Relaxed structures from a DFT study of the aqueous cleavage of the Ge-Si bond of Ge(SiH3)3-SiH3 (a cluster model of SiGe) by water (helped by NH3); 3 further explicit waters

They can include metastable forms and fragments. Learned potentials proposed many of the starting structures.

The reactants' complex (1 Ge, 23 H, 1 N, 4 O and 4 Si atoms, singlet), relaxed in B3LYP-D4 in a continuum of water:
33
pbc="F F F"
Si 0.053 2.089 -1.88
Ge -1.228 1.691 0.1
Si -0.09 2.595 1.999
Si -3.322 2.829 -0.118
Si -1.678 -0.647 0.312
O 0.968 -0.948 2.815
N 0.265 -2.235 -2.737
O 2.116 -2.534 -0.776
O 2.489 -0.235 0.65
O 1.202 -3.55 1.689
H -0.562 1.401 -3.045
H 1.436 1.569 -1.707
H 0.133 3.544 -2.173
H -0.198 4.078 1.97
H 1.349 2.233 1.994
H -0.708 2.105 3.258
H -3.103 4.291 -0.281
H -4.065 2.329 -1.305
H -4.164 2.612 1.088
H -2.636 -1.047 -0.754
H -0.448 -1.454 0.165
H -2.299 -0.934 1.631
H -0.619 -2.68 -2.477
H 1.495 -0.77 3.608
H 0.542 -2.637 -3.635
H 1.509 -0.594 2.066
H 0.052 -1.25 -2.912
H 1.439 -2.435 -1.528
H 2.906 -2.926 -1.178
H 2.182 0.513 0.116
H 2.379 -1.03 0.071
H 1.514 -3.268 0.801
H 1.09 -2.704 2.173

The products' complex (1 Ge, 23 H, 1 N, 4 O and 4 Si atoms, singlet), relaxed in B3LYP-D4 in a continuum of water:
33
pbc="F F F"
Si 0.484 0.429 -3.331
Ge 0.521 -0.079 -0.981
Si 1.746 1.559 0.271
Si 1.055 -2.381 -0.548
Si 2.782 -1.298 3.031
O -2.012 2.738 -0.599
N -2.875 -1.511 -1.746
O -1.224 0.149 -0.408
O -1.553 2.901 2.19
O -1.482 0.074 2.286
H 0.008 1.822 -3.532
H 1.845 0.292 -3.912
H -0.438 -0.501 -4.033
H 1.291 2.917 -0.125
H 3.191 1.42 -0.041
H 1.539 1.382 1.729
H 0.772 -2.717 0.871
H 0.216 -3.245 -1.419
H 2.487 -2.644 -0.84
H 3.558 -0.344 3.861
H 1.332 -1.077 3.247
H 3.133 -2.689 3.411
H 3.108 -1.083 1.601
H -1.742 1.783 -0.59
H -3.585 -1.943 -1.151
H -2.348 -2.274 -2.179
H -1.338 3.178 -1.139
H -1.86 -0.475 -0.903
H -3.373 -1.032 -2.501
H -1.497 1.932 2.338
H -1.703 2.968 1.222
H -0.647 -0.283 2.624
H -1.392 0.033 1.297

An intermediate (1 Ge, 23 H, 1 N, 4 O and 4 Si atoms, singlet), relaxed in B3LYP-D4 in a continuum of water:
33
pbc="F F F"
Si -0.914 -2.503 -0.037
Ge -1.028 -0.28 -0.928
Si -1.2 -0.298 -3.323
Si -2.775 1.012 0.098
Si 1.458 2.38 -2.97
O 2.542 -1.04 0.51
N 1.594 -1.673 3.058
O -0.465 0.174 3.503
O 0.511 2.023 1.774
O 0.577 0.519 -0.461
H -2.169 -3.217 -0.39
H 0.241 -3.24 -0.611
H -0.784 -2.472 1.441
H -2.365 -1.161 -3.663
H -1.447 1.053 -3.886
H 0.014 -0.889 -3.939
H -2.561 2.458 -0.172
H -2.8 0.793 1.567
H -4.087 0.601 -0.469
H 1.682 1.784 -4.355
H 0.501 3.493 -3.384
H 2.729 3.223 -2.907
H 2.644 -1.797 -0.087
H 1.838 -0.473 0.095
H 0.793 -1.021 3.254
H 2.332 -1.533 3.756
H 1.973 -1.48 2.095
H -0.026 2.808 1.593
H -1.324 -0.126 3.167
H 0.9 1.109 -1.237
H 0.538 1.518 0.917
H -0.187 0.897 2.882
H 1.266 -2.643 3.111
